Computed values

the barium hafnium ruthenium oxide Ba2HfRuO6 (space group Fm-3m) was studied in DFT (r2SCAN), where its magnetic moment on the ruthenium atom equals 1.13 Bohr magnetons and its magnetic moment on the oxygen atom equals 0.09 Bohr magnetons.
the Ca-Fe-Ir-Ga compound Ca2FeIr3Ga4 (space group P-4m2) was studied in DFT (r2SCAN), where its Bader partial charge averaged over Ca sites equals 1.42 e, its Bader partial charge averaged over Fe sites equals 0.28 e, its Bader partial charge averaged over Ir sites equals -1.44 e and its Bader partial charge averaged over Ga sites equals 0.30 e.
the potassium lead vanadium chloride K2PbVCl8 (space group P2/m) was studied in hybrid DFT (HSE06), where its calculated electronic band gap equals 1.26 eV.
Within r2SCAN+U shifted to the HSE06 gap, VOF2 (space group P1) is found to have a calculated absorption onset relative to the band gap of 0.07 eV, a direct absorption onset at α = 10 μm⁻¹ of 2.67 eV, a direct-transition absorption coefficient α(589 nm) of 0.00 per μm and a theoretical maximum power conversion efficiency of a 0.5 μm thick solar cell from direct absorption of 12.6 %.